Computed values

Ag<sub>2</sub>CdGeTeSe<sub>3</sub> (Cm) was studied in PBE0, where its volume equals 28.0 Å³ per atom.

Within PBEsol, Sn<sub>2</sub>HfO<sub>4</sub> (P4<sub>2</sub>/mbc) is found to have a formation energy of -2.22 eV per atom.